CoFe, (110)-oriented film, ≈10 Å thick, Fe → Ga substitution at the outermost Fe sites by r²SCAN → work function 4.60 eV
TiNbC2 [R-3m, No. 166], (11-20) face, 4.6 Å thick film by GGA-PBE → work function 3.87 eV
CuSnP2 [I-42d, No. 122], (110) face, 3.9 Å thick film by LDA → work function 5.43 eV
FeB [Cmcm, No. 63], (001) face, 7.4 Å thick film by GGA-PBEsol → work function 5.13 eV [experiment: FeB (Pnma): work function = 3.6 eV]
NaAlSi [P4/nmm, No. 129], (100) face, 10.2 Å thick film by r²SCAN → work function 3.65 eV
NbWSe4 [Cm, No. 8], 2D form, 2L by PBE+D3(BJ) → work function 5.40 eV
MoIrCuAl6 [I4mm, No. 107], (100) face, 6.0 Å thick film by LDA → work function 4.58 eV
MoP [P-6m2, No. 187], (11-20) face, 4.8 Å thick film by LDA → work function 4.99 eV
B2 PdAl [Pm-3m], (110) surface, 12.9 Å film by GGA-PBEsol → work function 4.83 eV
GeYSbTe4, neutral Va_Sb center in a sheet, 28-atom host supercell by GGA-PBE (remark: doubtful) → work function 5.14 eV
TiSi2-type TiGe2, (100) face, 3.7 Å thick film by r²SCAN → work function 4.06 eV
Zr4CN3 [C2/m, No. 12], (010) face, 6.4 Å thick film by GGA-PBEsol → work function 3.57 eV